Calculated properties

[r2SCAN+rVV10] Pb₂HgO₂I₂(001) surface [C2/m, No. 12]: semilocal electron affinity = 3.98 eV, semilocal ionisation energy = 6.02 eV
[r²SCAN] defect chalcopyrite zinc aluminum selenide, neutral V_Se defect, Se-rich: defect formation energy = 3.53 eV
[r²SCAN] Cs₂Mg₃SnP₄(100) surface [Cm, No. 8] (remark: may be polar): surface energy = 0.37 J/m²
[r²SCAN] Sm₂Pd₅Cu₅ [Pmmm, No. 47]: density = 9.75 g/cm³, energy above competing phases = 14 meV/atom, states at Fermi level = 0.28 per eV per atom
[r2SCAN with independent particles and HSE06's gap, at long wavelengths] CuGa₃P₂Se₂ [P4̄m2, No. 115], gap: HSE06, wavelength: 589, thickness: 500: long-wave refractive index by independent particles = 2.89, long-wave birefringence by independent particles = 0.079
[r²SCAN] D019 Mn₃Ga(101̄0) surface: adsorption energy of whole H2O in r2SCAN = -0.60 eV
[r2SCAN+rVV10] Ba₂Ni₂Si [R3̄m, No. 166]: bulk modulus = 31 GPa
[r²SCAN] Mn₃FeGe₂(011) surface [Ibam, No. 72]: work function = 4.46 eV
[GGA-PBEsol] Fe2GeSi [P4/mmm], (102) surface, no spin: surface energy = 1.59 J/m²
[the study of adsorption in BEEF-vdW (on RPBE's structures)] ZrTiC(110) surface [Imma, No. 74], slab: large: spread of the adsorption energy of H over BEEF-vdW's ensemble = 0.14 eV
[r2SCAN+D4] PS [Pbcn, No. 60]: energy of formation = -0.11 eV per atom [experiment: P4S4 (phase not stated): formation enthalpy = -170.5 kJ/mol (298 K)]
[r2SCAN+rVV10, against HSE06's band edges] Ge4SeS3 [P-1], In on Ge's site: defect's acceptor level, above the valence-band top = 0.63 eV, defect's deepest level, from the nearer band edge = 0.63 eV
[r²SCAN] PdSi₂₆C₂₇ [F4̄3m, No. 216]: volume = 10.4 Å³ per atom
[r2SCAN+rVV10] Cd₃ZnTe₄ [I4̄2m, No. 121]: net moment = 0.00 μB per atom
[r2SCAN+rVV10] Mo₂SeS₃ [P2₁/m, No. 11]: shear modulus = 38 GPa, Young's modulus = 92 GPa
[r2SCAN+rVV10] Ag₃Sb₄Te₈(111) surface [P2/m, No. 10] (remark: perhaps lowered by a distortion): surface energy = 0.17 J/m²